We ran r2SCAN on Ba₂(CO₃)F₂ [Pbcn] (at 300 K) and found that its κ_lat (a axis) is 1.3 W/(m·K). We ran r2SCAN+rVV10 with HSE06 band edges on Ba vacancy in hexagonal antiperovskite Ba3SbN [P63/mmc] and found that its number of unpaired electrons (q = +2) is 2.